DFT results

rearranged form of bare monoclinic HfO2(001), then modified (O replaced by 2 Cl: 2.8 per nm²), recoil ejection of HfCl from the surface, kick along the outward normal to the group HfCl as a whole, which has 3 Hf-O and 1 Hf-Cl bonds to the surface and whose Hf lies 2.27 Å below the highest atom, 1.06 nm² cell at 0 K
functional: HSE06 on r2SCAN geometries
remark: not checked against measurements
unrelaxed binding energy of HfCl (cost of removal as a neutral unit, all atoms fixed): 18.37 eV